First-principles data

1. amorphous HfO<sub>2</sub> surface bearing 6.7 OH groups per nm², reaction C2H6ClOSi* + H* → C2H7ClOSi at a full inhibitor layer of dichlorodimethylsilane (bound by SiMe2Cl2 + H* → SiC2H6Cl* + HCl; 3.3 per nm²), 1.19 nm² surface unit cell: transition-state theory on ωB97M-V//r2SCAN+rVV10 (remark: r2SCAN+rVV10 missed its lab check on layers' densities and losses; one patch of a glass that a learned potential made; the loss may only thin the layer; the saddle may be that of another motion) base-10 logarithm of the per-site net rate in s⁻¹ at 150 °C, assuming no competing reactions -0.2, base-10 logarithm of the per-site net rate in s⁻¹ at 250 °C, assuming no competing reactions 3.5, base-10 logarithm of the per-site net rate in s⁻¹ at 350 °C, assuming no competing reactions 6.0, base-10 logarithm of the per-site net rate in s⁻¹ at 450 °C, assuming no competing reactions 7.7
2. bare tungsten(110), tricarbonyl(1,3-cyclohexadiene)ruthenium adsorbed, 1.13 nm² surface unit cell: r2SCAN+rVV10 d(Ru_ads–W_surf), shortest 2.72 angstrom
3. bare TiN(100), reaction [I]* + Ru(EtCp)2 → EtCp* + [I]Ru(EtCp) (Ru(EtCp)2 = bis(ethylcyclopentadienyl)ruthenium) at a full inhibitor layer of iodoethane (bound by EtI → C2H5* + I*; 1.7 per nm²), 1.78 nm² cell, gas at 10 Pa: transition-state theory on r2SCAN+rVV10 (remark: not checked against measurements; no saddle was found; the products lie above the transition state; with estimated vibrations) base-10 logarithm of the per-site net rate in s⁻¹ at 150 °C, assuming no competing reactions -27.3, base-10 logarithm of the per-site net rate in s⁻¹ at 250 °C, assuming no competing reactions -18.9, base-10 logarithm of the per-site net rate in s⁻¹ at 350 °C, assuming no competing reactions -13.5
4. amorphous SiO2 with 4.1 OH per nm², reaction O-H* + TiBr4 → O-TiBr3* + HBr at a full inhibitor layer of (dimethylamino)trimethylsilane (bound by SiMe3(NMe2) + H* → SiC3H9* + C2H7N; 2.8 per nm²), 1.45 nm² cell, gas at 10 Pa: transition-state theory on optB88-vdW//r2SCAN+rVV10 (remark: not checked against measurements; one patch of a glass that a learned potential made; the slab has a lower form; with estimated vibrations) base-10 logarithm of the per-site net rate in s⁻¹ at 250 °C, assuming no competing reactions -15.7, base-10 logarithm of the per-site net rate in s⁻¹ at 400 °C, assuming no competing reactions -12.4, base-10 logarithm of the per-site net rate in s⁻¹ at 550 °C, assuming no competing reactions -10.3
5. bare copper(111), reaction Ru(chd)(CO)3 → Ru(chd)(CO)2* + CO* (Ru(chd)(CO)3 = tricarbonyl(1,3-cyclohexadiene)ruthenium) at a full inhibitor layer of 3-hexyne (bound by hexyne → C6H9* + ½ H2; 2.7 per nm²), less one molecule per cell,, 1.48 nm² surface unit cell: r2SCAN+rVV10 (remark: the inhibitors move aside, over an unknown barrier) Bader charge of the reacting Cu atom at the transition state 0.05 e, Bader charge of the reacting Ru atom at the transition state 0.69 e, Bader charge of the reacting C atom at the transition state 0.61 e